{"formula": "bare (110) face of RuAl", "case": "surface Ru atom (bonded to H, 6 Al and 4 Ru, and to C of the adsorbate; 0.1 Å above the adsorbate-free surface's top heavy atom; one of 2 alike) beside intact adsorbed Sn(NMe2)4, adsorbed at a surface density of 1.00 × 10¹⁴ per cm²", "xc": "r2SCAN ΔSCF on r2SCAN+rVV10 geometries", "remark": "its lab check passed, but had no case like this; partly dissociated, with a bond stretched by over 18%; at best metastable, as a reacted form is lower", "Ru 3d5/2 core-level shift with respect to the substrate line [eV]": 0.05, "Ru 3d5/2 XPS shift due to initial-state effects, measured from the substrate's own peak [eV]": 0.11, "Ru 3d5/2 final-state shift vs. the substrate line [eV]": -0.06}